MgGe5 in P-62m by SevenNet-0 (machine-learned potential) -> ΔHf 0.16 eV atom⁻¹
MnCu8 in I4/mmm, lattice fixed to that of MnPt8 by r²SCAN -> net spin moment 0.50 μB/atom
ScAgSe2 in R3m by r²SCAN (remark: without LO-TO splitting) -> maximum zone-center phonon frequency (no LO-TO splitting) 280 cm^-1
MnFe2Sn3 in Cmmm by HSE06 -> density of states within about 0.4 eV of the Fermi energy 0.324 states/eV per atom, spin polarisation in the vicinity of the Fermi level 0.18 %, maximum local spin moment 3.917 μ_B
GeSi5 in I-4m2 by rev-vdW-DF2 -> cell volume per atom 20.7 Å^3/atom
ordered CdS0.6Se0.2Te0.2 in Imm2 by PET-OMAD-S (machine-learned potential) (remark: without LO-TO splitting) -> maximum zone-center phonon frequency (no LO-TO splitting) 270 cm^-1
Zr3WSi2 in Fmm2 by HSE06 -> cell volume per atom 17.6 Å^3/atom
Mg2AlNbO6 in Fm-3m by r²SCAN -> cell volume per atom 10.8 Å^3/atom
ordered Sc2Se1.5S0.5Te in C2 by HSE06 -> calculated density 4.412 g/cc, ⟨dNN⟩ 2.674 Å, lattice parameter along the a axis 6.610 Å, unit cell dimension b 12.66 Å, lattice parameter c 6.609 Å, lattice angle β of the conventional cell 106.6 degrees
WPd3 in P6_3/mmc by r²SCAN -> cell volume per atom 14.9 Å^3/atom
Mg4Zn3O7 in I4/mmm, -1.5% biaxial strain in the (001) plane by PET-OMat-S (machine-learned potential) -> energy difference ΔE with respect to the unstrained lattice 3.639 meV/atom, mean in-plane stress σ∥ (positive = tensile) -4.102 GPa
ordered Mg0.5Zn0.5Se in P-4m2 by HSE06 -> theoretical bandgap 2.91 eV